DFT results

## near-interface H interstitial in GeO₂/Ge(001), 2.5 Å deep in the Ge from interface 2, bonds to 1 O at charge +1 vs. 1 Ge at charge -1
DFT-r2SCAN results
remark: one site in one model; includes a wider rearrangement of the stack; not converged with the cell's size; its depth differs with its charge; the same calculation in HSE06 missed its lab check
transition level above valence band of Ge (+1/-1): 0.08 eV

## reactant complex (RC) for the ligand-exchange reaction TaH₂Cl₃ + BH₃ → TaH₃Cl₂ + BH₂Cl in the gas phase, total electron spin 0
PBE0-D3(BJ)//ωB97X-D3(BJ) results
remark: not checked against measurements
enthalpy at 298 K relative to the separated reactants: -191.0 kJ/mol

## InGaZnO₄ in non-crystalline form, reaction Zn-O + H2S → Zn-SH + H-O of one molecule with one Zn-O bond, for the bond with the lowest-energy transition state found
rev-vdW-DF2 on r²SCAN+rVV10 geometries results
remark: barely checked against measurements; a learned potential made the glass; probably about 0.2 eV too low, to judge by coupled cluster on molecules; the search is unsure in glasses with a metal; the molecule may have easier ways to react; the attacked bond doesn't fully break; includes the molecule's move from another atom, where it may react more easily
activation barrier (from the molecule's lowest state beside the bond): 0.17 eV

## hydroxylated (1̄11) facet of m-HfO₂ bearing 2.3 terminal and 2.3 bridging OH groups plus 2.3 adsorbed H₂O per nm², N atom (in C6H18N3Sn; bonded to 2 C and Sn, and to Hf of the surface) of the adsorbed product of the step O-H* + Sn(NMe2)4 → O-Sn(NMe2)3* + HNMe2, surface coverage 0.76 nm⁻²
r²SCAN ΔSCF on r²SCAN+rVV10 geometries results
remark: not checked against measurements; the product may have lower forms
core-level N 1s binding-energy shift (relative to N bonded to 2 C and Sn in gaseous Sn(NMe2)4): -0.35 eV
initial-state part of the N 1s shift (relative to N bonded to 2 C and Sn in gaseous Sn(NMe2)4): 0.83 eV
final-state (screening) part of the N 1s shift (relative to N bonded to 2 C and Sn in gaseous Sn(NMe2)4): -1.18 eV

## cubic O₃Y₂ (space group Ia3̄), complex formed by Si replacing Y and Zr replacing Y (SiY–ZrY), charge state -2, Y site with 6 O neighbours at 2.25–2.33 Å and Y site with 6 O neighbours at 2.28 Å
DFT-r2SCAN results
Bader charge of O (one atom 2.0 Å from the defect's centre): -1.35 e
Bader charge of O (one atom 2.1 Å from the defect's centre): -1.40 e
Bader charge of O (one atom 2.3 Å from the defect's centre): -1.58 e
Bader charge of Y (one atom 2.9 Å from the defect's centre): 2.20 e
Bader charge of O (one atom 3.1 Å from the defect's centre): -1.59 e
Bader charge of O (mean over 2 atoms 3.2 Å from the defect's centre): -1.44 e

## amorphous ternary oxide containing gallium and zinc in a mole ratio of 5 to 1, O atom (bonded to 2 Ga and 1 Zn; 3.36 Å from the defect) at interstitial H (charge +1; as a hydroxyl; nearest metals Ga at 2.3 Å, Zn at 2.3 Å, Ga at 2.7 Å, Ga at 3.0 Å and Ga at 3.6 Å)
DFT-r2SCAN results
remark: not checked against measurements; a learned potential made the glass; without the cell's charged background, about 0.2 eV higher per unit of positive charge; with the core hole its sign may differ
initial-state O 1s binding-energy shift (relative to its element's mean in the defect-free film): 0.23 eV
initial-state O 1s binding-energy shift (relative to the same atom without the defect): 0.37 eV

## SiH3N(CH3)2 adsorbed on Si-terminated tetragonal WSi2(112) precovered with 18.5 W per nm², 1.24 nm² cell
optB88-vdW//rev-vdW-DF2 results
remark: the same calculation in rev-vdW-DF2 missed its lab check on clean surfaces; a pose with a barely broken bond is lower; an adsorbed state may be short-lived; it may split as it lands; the layer is metastable; it binds differently on the clean surface
change in adsorption energy from the clean surface (positive if weaker): -2.45 eV

## Mo₃Si (space group Pm3̄n), vacancy-assisted La migration, replacing molybdenum, with a molybdenum-site vacancy as its partner
PBEsol on r²SCAN geometries results
remark: not checked against measurements; activation energies built on it missed their lab check
migration barrier (along [010]): 4.85 eV
upper bound on the migration barrier (in all three dimensions): 5.22 eV
top of the highest hop in which the guest moves (above the lowest guest-vacancy pair): 4.85 eV

## sphalerite-structure Al₀.₇₅Sc₀.₂₅N:(Ca,Zr) with 8.33 at.% Ca and 8.33 at.% Zr relative to all cations, fully relaxed Al₂₈Sc₁₂Zr₄Ca₄N₄₈ supercell, one special quasi-random structure
r²SCAN+rVV10 results
mean Bader charge of Al: 2.48 e
mean Bader charge of Sc: 1.85 e
mean Bader charge of Ca: 1.42 e
mean Bader charge of Zr: 2.24 e
mean Bader charge of N: -2.21 e

## CH₃CH₂OH* → CH₃CHOH* + H* on Ir(111) precovered with 2.9 PF₃/nm², 1.03 nm² surface supercell
harmonic transition-state theory on r²SCAN+rVV10//rev-vdW-DF2 results
remark: the same calculation in rev-vdW-DF2 missed its lab check on clean surfaces' barriers
log10 of the forward rate constant in s⁻¹ (200 °C): 7.0
log10 of the forward rate constant in s⁻¹ (300 °C): 8.1
log10 of the forward rate constant in s⁻¹ (400 °C): 8.8
log10 of the backward rate constant in s⁻¹ (300 °C, per site at unit coverages): 5.0

## the aqueous equilibrium [TaO(OH)4(H2O)]⁻ + C7H6O3 ⇌ [TaO(C7H4O3)(OH)2(H2O)]⁻ + 2 H2O, ligand, in any protonation state: salicylate
ωB97M-V/SMD//B3LYP-D4 with 12 explicit outer waters results
remark: not checked against measurements, and ωB97M-V/SMD's mean absolute error on binding constants is 2.5 log units
log10 of the equilibrium constant at 25 °C: 9.9
standard Gibbs energy of reaction at 25 °C: -56.5 kJ/mol

## interstitially incorporated Ni in amorphous LaAlO₃, defect charge +3, EF at mid-gap, mean over cells (lowest-energy site in each)
DD-PBE0 on r²SCAN geometries results
remark: not checked against measurements; a learned potential made the glass
solution energy (against a free Ni atom): -1.26 eV

## a bilayer of GaSe-type Ga2SeTe (Se-Ga-Ga-Te from the bottom) in AbbA CaaC stacking, sites lettered from the bottom, anions in capitals
DFT (LDA) results
remark: not checked against measurements
valence band maximum relative to the vacuum above: -4.916 eV
conduction band minimum relative to the vacuum above: -4.032 eV

## fluorinated anatase-phase TiO₂(001) with 4.7 nm⁻² of terminal F, etch step *TiF + HCl(g) → *TiF-Cl + H (on 1 O) (HCl splitting its H-Cl bond), surface unit cell of 1.28 nm²
HSE06-D3(BJ)//r²SCAN+rVV10 results
remark: not checked against measurements
adsorption energy before reaction (negative if bound): -0.29 eV
reaction energy (from the separated reactants to the product): -0.67 eV

## NZr (space group Fm3̄m), solute Pd atoms, Δμi ≤ 0 and vacancy E_f ≥ 0 as the only bounds on the rich limits, no limits from other compounds
DFT-r2SCAN results
remark: this method missed its lab check
equilibrium activation energy of diffusion by N vacancies, from its most stable site (Zr-rich): 3.35 eV
equilibrium activation energy of diffusion by N vacancies, from its most stable site (N-rich): 8.76 eV

## amorphous InGaZnO_x (In/Ga/Zn molar ratio 5/1/3), O atom (bonded to 1 In, 1 Ga and 1 Zn; 3.88 Å from the defect) at interstitial H (charge +1; as a hydroxyl; nearest metals Zn at 2.6 Å, In at 2.6 Å, In at 2.7 Å, In at 2.7 Å and In at 2.8 Å)
HSE06 on r²SCAN geometries results
remark: such values missed their lab check; a learned potential made the glass
quadrupole coupling C_Q of ¹⁷O: 4.69 MHz